Crystal	Case	Theory	Remark	Ga 1s binding energy shift without final-state effects, relative to the Ga average in the defect-free film [eV]	Defect-induced initial-state shift in the Ga 1s binding energy of the same atom [eV]
melt-quenched amorphous InGaZnO$_4$ (quench rate 3 K/ps)	Ga atom (bonded to 4 O; 2.66 Å from the defect) at an O vacancy holding two H (charge 0; as two H on metals; the missing O was bonded to 2 In and 1 Zn; nearest metals In at 2.0 Å, In at 2.1 Å, Zn at 2.2 Å, Ga at 2.9 Å and Zn at 3.3 Å)	r²SCAN	not checked against measurements; a learned potential made the glass; with the core hole its sign may differ	0.02	-0.43